{"formula": "Zr10Ga6N", "sg": "P-31m", "case": "(10-11) surface, ending in Ga (out of ZrGa) over Zr, Zr (out of ZrGa) and ZrGa", "xc": "r2SCAN meta-GGA", "electron work function [eV]": 3.70}